First-principles data

HSE06 predicts that O interstitial near the SiO2/Si3N4 interface (2.9 Å inside a-Si3N4 from interface 1, Si coordination number 2 (q = +1) and 2 (q = -2)) (remark: one site in one model; shallow levels aren't counted; includes a wider rearrangement of the stack) has a stable charge with the Fermi level at the VBM of amorphous Si3N4 of 1 e and a stable charge with the Fermi level at the CBM of amorphous Si3N4 of -2 e.